DFT results

At the RPBE level, the B2 OsTi(110) surface [Pm-3m, no. 221] (remark: on (110), next to Os and Ti) shows a DFT-RPBE energy of side-by-side O2 dissociation products of -6.80 eV.